Calculated properties

Crystal  Symmetry  Method  Remark  Excess enthalpy over a mechanical mixture of Cmmm V5Mo and Cmmm Ti5Mo [meV atom⁻¹]
orthorhombic MoVTi4  Amm2, orthorhombic  r²SCAN  doubtful: the cell and its end members may not have kept one structure  70.46
orthorhombic MoV2Ti3  Cmmm, orthorhombic  GGA-PBEsol  not the ground state; doubtful: the cell and its end members may not have kept one structure  82.29